Calculations on La2Sc3 [R-3m] with DFT-HSE06 yield a near-Fermi-level density of states (DOS, window half-width ≈ 0.2 eV) of 0.882 states/eV per atom.

Calculations on NbVO4(100) [Cmm2] (9.9 Å slab) with DFT-r2SCAN (remark: doubtful: the cell isn't fully relaxed) yield a near-Fermi-level density of states (DOS, window half-width ≈ 0.2 eV) of 0.295 states/eV per atom, a near-EF spin polarization of 98.17 % and a maximum local spin moment of 1.935 Bohr magnetons.

Calculations on the (110) surface of MgZrPd2 [P4/mmm] (4.5 Å film) with mBEEF yield a near-Fermi-level density of states (DOS, window half-width ≈ 0.2 eV) of 0.532 states/eV per atom.

Calculations on Nb2Te3 [P21/m] with DFT-PBEsol yield a near-Fermi-level density of states (DOS, window half-width ≈ 0.2 eV) of 0.475 states/eV per atom, a shear modulus (VRH average) of 43.97 GPa, a VRH Young's modulus of 110.6 GPa, a Voigt-Reuss-Hill Poisson ratio ν_VRH of 0.258, a longitudinal sound velocity vl (polycrystalline) of 4.098 km/s and a polycrystalline shear wave velocity of 2.341 km/s.

Calculations on CuUSb2(100) [P4/nmm] (6.4 Å slab) with optB86b-vdW+SOC yield a near-Fermi-level density of states (DOS, window half-width ≈ 0.2 eV) of 1.665 states/eV per atom, a maximum local spin moment of 1.892 Bohr magnetons and a maximum on-site orbital magnetic moment (absolute value) of 2.804 Bohr magnetons.

Calculations on Ga2Pd5Ba [Immm] with DFT-r2SCAN yield a near-Fermi-level density of states (DOS, window half-width ≈ 0.2 eV) of 0.280 states/eV per atom.

Calculations on MoW5Ta6(010) [Immm] (6.8 Å slab) with HISS yield a near-Fermi-level density of states (DOS, window half-width ≈ 0.2 eV) of 0.694 states/eV per atom.

With DFT-PBEsol, we obtain for the (110) surface of MgScNiCu [F-43m] (8.8 Å film) a near-Fermi-level density of states (DOS, window half-width ≈ 0.2 eV) of 0.692 states/eV per atom.

Calculations on ordered InAs0.2Sb0.8(11-20) [R-3m] (8.4 Å slab) with DFT-HSE06 yield a near-Fermi-level density of states (DOS, window half-width ≈ 0.2 eV) of 0.461 states/eV per atom.

With DFT-r2SCAN, we obtain for the (11-20) surface of Ti2C [P-3m1] (9.1 Å film) a near-Fermi-level density of states (DOS, window half-width ≈ 0.2 eV) of 0.855 states/eV per atom.

Calculations on AgAuScY [P4mm] with r2SCAN+SOC yield a near-Fermi-level density of states (DOS, window half-width ≈ 0.2 eV) of 0.612 states/eV per atom and an average electron speed at the Fermi level of 4.763 10⁵ m/s.

Calculations on Co2PdNi4 [R-3m] with r2SCAN+rVV10 yield a near-Fermi-level density of states (DOS, window half-width ≈ 0.2 eV) of 1.145 states/eV per atom, a near-EF spin polarization of -74.56 % and a maximum local spin moment of 2.028 Bohr magnetons.